Calculated properties

Crystal	Space group	Case	Theory	Remark	Result
Ni2Al3	P-3m1	Ir migration by the vacancy mechanism, on Ni's site, paired with a vacancy of Ni	r2SCAN	-	q$_{Bader}$(Ir) at the transition state -2.78 e; μ(Ir) at the transition state 0 μB; relaxation volume ΔV$_{rel}$ at the transition state 7.9 Å³; minimum Ir-Al distance at the transition state 2.30 Å
an extra Ir atom in amorphous MgAl2O4	-	charge +1, mean over cells	r2SCAN	a learned potential made the glass	Bader charge of Ir at the start of migration 0.15 e; net spin moment at the initial site of the migration path 0.0 μB; d$_{NN}$(Ir) in the initial state of migration 2.04 Å; initial-state strain energy of the glass matrix for migration 2.66 eV
TiSi	Pnma	Ir migration by the interstitial mechanism, axes b < c < a	r2SCAN	-	q$_{Bader}$(Ir) at the transition state -2.05 e; μ(Ir) at the transition state 0 μB; relaxation volume ΔV$_{rel}$ at the transition state 25.9 Å³; minimum Ir-Ti distance at the transition state 2.19 Å; minimum Ir-Si distance at the transition state 2.26 Å
niobium disilicide	P6$_{2}$22	iridium diffusion by exchange with a vacancy, substitutional on the Nb site, paired with V_Nb	r2SCAN	-	q$_{Bader}$(Ir) at the transition state -1.27 e; μ(Ir) at the transition state 0 μB; relaxation volume ΔV$_{rel}$ at the transition state -1.1 Å³; minimum Ir-Si distance at the transition state 2.52 Å; minimum Ir-Nb distance at the transition state 3.08 Å
an extra Ir atom in hydrogenated amorphous silicon carbonitride (SiCN:H) with 21% H	-	charge 0, mean over cells	r2SCAN	the glass is a bond-switching model; charge or spin leaves the guest in some cells; the guest binds to a flaw of the glass in some cells	Bader charge of Ir at the start of migration -1.39 e; net spin moment at the initial site of the migration path 1 μB; d$_{NN}$(Ir) in the initial state of migration 1.86 Å; initial-state strain energy of the glass matrix for migration 3.62 eV
bare Ir(111) surface	-	surface Ir atom (bonded to 9 Ir, and to N of the adsorbate; 0.1 Å above the adsorbate-free surface's top heavy atom) beside intact adsorbed tBuNH2, adsorbed at an areal density of 0.98/nm²	r²SCAN on r²SCAN+rVV10 geometries	-	net Bader charge of the iridium atom in the ground state 0.11 e; Bader charge on core-ionised Ir, counting the hole's positive charge -0.05 e
tungsten carbide	P$\bar{6}$m2	iridium diffusion by exchange with a vacancy, substitutional on the W site, paired with V_W	r2SCAN	-	net atomic charge of Ir from Bader analysis, lowest-energy state 0.32 e; m_Ir, lowest-energy state 0 μB; ground-state relaxation volume -3.3 Å³; shortest Ir-C distance in the lowest-energy state 2.20 Å
zirconium monocarbide	Fm$\bar{3}$m	$\mathrm{Ir_{Zr}}$	r2SCAN	-	Bader charge on Ir 0.42 e; magnetic moment on the Ir atom 0 μB; Ω$_{rel}$ -6.6 Å³; nearest Ir–C separation 2.34 Å
added Ir atom in a-GeSe$_{2}$	-	in the 0 charge state, mean over the most stable site of each cell	r2SCAN	a learned potential made the glass; the guest binds to a flaw of the glass in some cells	Bader charge on the Ir atom -0.08 e; net magnetic moment (spin) 1 μB
tantalum mononitride	P$\bar{6}$m2	one excess Ir atom, occupying a N site after displacing its N atom	r2SCAN	-	Bader charge on Ir -1.02 e; magnetic moment on the Ir atom 0 μB; Ω$_{rel}$ 27.4 Å³; nearest Ir–N separation 2.00 Å; nearest Ir–Ta separation 2.37 Å